Task: estimate the transition-state theory with Eckart tunneling on ωB97M-V//ωB97X-D3(BJ) result for the gas-phase protolysis RuF5 + CH3CH2OH → Ru(CH3CH2O)F4 + HF (remark: this method missed its lab check on rates; in ωB97M-V at 300 °C it's limited by collisions, so only an upper bound; overstated, as the saddle lies below the reactants).
Answer: log10 of the reaction probability per collision (100 °C, high-pressure limit) 0.0, log10 of the reaction probability per collision (200 °C, high-pressure limit) 0.0, log10 of the reaction probability per collision (300 °C, high-pressure limit) 0.0 and log10 of the reaction probability per collision (400 °C, high-pressure limit) 0.0

Q: What does DFT-LDA give for a bilayer of BiTeCl (Te-Bi-Cl from the bottom) in AbC AcB stacking (site order: bottom to top, uppercase = anion) (remark: not checked against measurements)?
A: The valence band maximum relative to the vacuum above is -6.908 eV and the conduction band minimum relative to the vacuum above is -5.892 eV.

Q: What does HSE give for S on O's site next to interstitial O in alpha-quartz SiO2 [P3221] (in its lowest form at each charge) (remark: not checked against measurements)?
A: The change in formation energy at a hydrostatic volume change of -1.5% (charge 0) is 124 meV, the change in formation energy at a hydrostatic volume change of +1.5% (charge 0) is -120 meV, the change in formation energy at -2% biaxial strain in the (001) plane (charge 0) is 266 meV, the change in formation energy at +2% biaxial strain in the (001) plane (charge 0) is -250 meV, the change in formation energy at -1% strain under uniaxial stress along [100] in the most favourable orientation (charge 0) is 58 meV and the change in formation energy at +1% strain under uniaxial stress along [100] in the most favourable orientation (charge 0) is -76 meV.

Q: What does DD-PBE0 on HSE06 geometries give for a Ta–Sc defect pair (TaZr–ScZr) in m-zirconium(IV) oxide (charge -1, spin 1/2, about C1 symmetry, nucleus: Zr with 7 O at 2.06 to 2.26 Å, 3.47 Å from the atom with the most spin) (remark: hardly checked against measurements for such a metal; the isotropic part is numerically unsure by about 3 MHz; the isotropic part lacks core polarization)?
A: The isotropic ⁹¹Zr hyperfine coupling a is -5.30 MHz.

Task: estimate the LAK on r2SCAN geometries result for an O atom (bonded to 1 In, 2 Ga and 1 Zn; to 2 Ga and 1 Zn without the defect; 3.25 Å from the defect) at interstitial H (charge +1; as a hydroxyl; nearest metals Ga at 2.4 Å, Zn at 2.5 Å, Ga at 3.1 Å, Ga at 3.2 Å and Ga at 3.3 Å) in amorphous In-Ga-Zn oxide (In:Ga:Zn = 1:4:1) (remark: such values missed their lab check; a learned potential made the glass; includes a lasting rearrangement of the glass; the sign means little, as η is near 1).
Answer: quadrupole coupling C_Q of ¹⁷O -4.05 MHz

Q: What does r²SCAN give for a Sn–Be defect pair (SnGa–BeGa) in β-gallium sesquioxide (charge +1, at a 4-fold site of Ga and a 6-fold site of Ga, Cs symmetry, atom: the defect's Be, with 4 O as neighbours)?
A: The single-atom (Einstein) wavenumber (stiffest axis, with all other atoms held) is 701 cm-1, the single-atom (Einstein) wavenumber (middle axis, with all other atoms held) is 624 cm-1 and the single-atom (Einstein) wavenumber (softest axis, with all other atoms held) is 352 cm-1.

Q: What does r2SCAN+rVV10 give for the etch step *AuF + *F → AuF2(g) (the Au is an adatom, and takes F from the terrace) on Au(111) + 3.4 F nm⁻² (terrace) (1.16 nm² supercell) (remark: not checked against measurements; the open-shell product is less sure)?
A: The reaction energy (to the separated products) is 2.06 eV and the desorption energy of the gaseous product is 2.70 eV.

Q: What does GGA-PBEsol give for diffusion of the pair of substitutional Ge and a vacancy on Ni sites along the Σ3 (111)[1-10] symmetric tilt grain boundary in CsCl-type NiAl (remark: not checked against measurements)?
A: The segregation energy from the same defect in bulk NiAl (negative if bound) is -1.33 eV.

Q: What does DLPNO-CCSD(T)/CBS//B3LYP-D4 plus ωB97M-V/SMD solvation give for Si-Si bond cleavage in SiH(SiH3)2-SiH3 (a cluster model of silicon) by F⁻ in aqueous solution (plus 3 explicit H2O, etchant conc. 1 M, proceeding associatively) (remark: this method missed its lab check)?
A: The Gibbs energy of the reactant complex relative to the separated reactants (25 °C) is 35.1 kJ/mol, the Gibbs energy of the first intermediate relative to the separated reactants (adduct, 25 °C) is 68.6 kJ/mol, the Gibbs energy of the second intermediate relative to the separated reactants (with the bond broken and a new group on the center, 25 °C) is 118.6 kJ/mol, the Gibbs energy of the third transition state relative to the separated reactants (Si-O forms and H transfer, 25 °C) is 126.1 kJ/mol and the Gibbs energy of the product complex relative to the separated reactants (25 °C) is -0.3 kJ/mol.

Q: What does HSE06 ΔSCF on r2SCAN geometries give for a Si–Mg defect pair (SiN–MgSi) in beta-trisilicon tetranitride (charge +3, on the N site with 3 Si at 1.73 to 1.74 Å, atom: Mg with 6 N at 2.24 to 2.82 Å and 2 Si at 2.89 Å, part of the defect) (remark: such values missed their lab check, which had only other elements; the frozen core may make Mg's shifts 10 to 20% too large)?
A: The core-level Mg 2p binding-energy shift (relative to Mg on Si's site at charge -2) is 7.46 eV.

Q: What does r2SCAN on HSE06 geometries give for a N–Ga defect pair (NGe–GaGe) in germanium (Ge) (at the measured lattice, charge -1, spin 1/2, about C3v symmetry, nucleus: Ge with 4 Ge at 2.45 to 2.47 Å, 6.36 Å from the atom with the most spin, mean of 6 alike) (remark: the cell is far too small for this state; sensitive to the k-mesh; the isotropic part lacks core polarization)?
A: The isotropic ⁷³Ge hyperfine coupling a is -16.7 MHz and the axial ⁷³Ge hyperfine coupling b (A∥ = a + 2b) is -0.45 MHz.

Q: What does ωB97M-V/SMD//B3LYP-D4 give for the aqueous cleavage of the Ga-N bond of [Ga(OH)3-NH2]⁻ (a cluster model of GaN in an alkali) by H3PO4 (3 further explicit waters, etchant at 1 mol/L, a path on which the metal first binds the new group) (remark: this method missed its lab check; the metal has fewer neighbors than in many solids, so may react far more easily than its film; the metal may hold too few waters; ωB97M-V's barriers on metals are below measured ones)?
A: The gas-phase electronic part of the Gibbs energy barrier at 25 °C is -15.6 kJ/mol, the continuum solvation part of the Gibbs energy barrier at 25 °C is 58.6 kJ/mol, the zero-point part of the Gibbs energy barrier at 25 °C is -10.7 kJ/mol, the thermal enthalpy part of the Gibbs energy barrier at 25 °C is 1.0 kJ/mol and the entropic (-TΔS) part of the Gibbs energy barrier at 25 °C is -2.7 kJ/mol.